Computed values

| compound | space group | case | functional | result |
|---|---|---|---|---|
| rhombohedral PdPtCo3 | No. 160 | - | PBEsol | bulk modulus 236 GPa |
| tetragonal GaMoTa2(1 1 0) surface | No. 123 | film thickness 9.4 Å | r2SCAN+SOC | specific surface energy 2.2 J m⁻² |
| monoclinic Al4Ga2N3P3 | No. 8 | P_Ga[0] (4-fold site), 24-atom simulation cell, with respect to the elemental phases | PBEsol | E_form 2.0 eV |
| orthorhombic Al6Co5Fe | No. 65 | - | HISS | calculated Eg 0.0 eV |